First-principles data

r2SCAN gives rhombohedral BaCm(CO₃)₂F (R3̄m, rhombohedral) an EFG Vzz (F) of 1.79 ×10²¹ V/m² and an EFG asymmetry parameter η at the F site of 0.00.
r2SCAN predicts that monoclinic MgTaPd₄ (C2/m, monoclinic) has a reflectance at 450 nm of 52 %, a reflectance at 550 nm of 54 %, a reflectance at 633 nm of 54 % and a reflectance at 650 nm of 53 %.
r2SCAN gives orthorhombic Y₂IrPdIn₄ (Amm2, orthorhombic) a first-neighbor distance r(Ir–In) of 2.74 Å, a first-neighbor distance r(Pd–In) of 2.75 Å, a first-neighbor distance r(Y–Pd) of 2.97 Å and a first-neighbor distance r(Y–Ir) of 3.00 Å.
r2SCAN+rVV10 gives rhombohedral Na₃Tl₃CaCl₈ (R3̄m, rhombohedral) a first-neighbor distance r(Ca–Cl) of 2.73 Å, a first-neighbor distance r(Na–Cl) of 2.80 Å and a first-neighbor distance r(Tl–Cl) of 3.17 Å.
r2SCAN shifted to the HSE06 gap predicts that tetragonal ZnBeO₂ (I4̄2d, tetragonal) has an absorption threshold for vertical transitions at α = 1 μm⁻¹ of 4.68 eV, a computed offset of the absorption onset above the band gap of 0.06 eV, an absorption threshold for vertical transitions at α = 10 μm⁻¹ of 5.42 eV, a 589 nm absorption coefficient due to k-conserving transitions of 0.00 per μm and a theoretical maximum power conversion efficiency of a 0.5 μm thick solar cell from direct absorption of 0.0 %.
r2SCAN predicts that CoZn2 (Cmcm) has an EFG Vzz (Co) of 4.79 ×10²¹ V/m², an EFG asymmetry parameter η at the Co site of 0.08, a Co quadrupolar coupling magnitude of 48.6 MHz and a highest pure quadrupole resonance frequency of cobalt of 10.4 MHz.
r2SCAN predicts that CaPdGa (Pbcm) has a plasma frequency ωp of 3.72 eV, an rms Fermi velocity ⟨v_F²⟩^(1/2) of 5.65 ×10⁵ m/s, a λ × ρ0 of 22.5 ×10⁻¹⁶ Ω m², a smallest principal plasma frequency of 2.24 eV, a max. plasma freq. of 4.70 eV and a resistivity–mean free path product along the best axis of 16.1 ×10⁻¹⁶ Ω m².
r2SCAN predicts that tetragonal Y₄MgAu₅ (P4/mmm, tetragonal) has an ε1 at 633 nm of -8.0 and an imaginary part of the dielectric constant at a wavelength of 633 nm of 8.5.